First-principles data

formula & symmetry & case & theory & result \\
\hline
Hf2PtS4Te2 & Cm & - & rVV10 & volume per atom 25 Å³ per atom \\
N4Nb2TiW & P3m1 & - & PBEsol+DMFT & largest screened d-shell local moment in the paramagnetic phase 0.134 μB; maximum short-time (τ = 0) d-shell moment 1.577 μB; QP mass enhancement 1.133 \\
RuSiY2 & Amm2 & - & PET-OMAD-S (machine-learned potential) & shear modulus (VRH average) 32.58 GPa; VRH-averaged elastic modulus E 86.99 GPa; polycrystalline Poisson's ratio ν (Hill average) 0.335; polycrystalline P-wave velocity 4.673 km/s; vt (polycrystal) 2.328 km/s; Debye characteristic temperature from elastic data 281.0 K \\
Pt3Zn2Sb & P-3m1 & on the lattice of Rh3Zn2Sb & r2SCAN+SOC & electronic density of states near the Fermi level (within about 0.2 eV) 0.340 states/eV per atom \\